First-principles data

When Eu2Os2PtGa10 in P4/mbm is calculated with PBE+U, the lattice constant a is 8.955 Å and the unit cell dimension c is 6.737 Å. We ran SCAN on TiTaNbN₃ in No. 12 (remark: doubtful: it includes the strain energy of another functional's geometry) and found that its heat of formation is -1.33 eV/atom.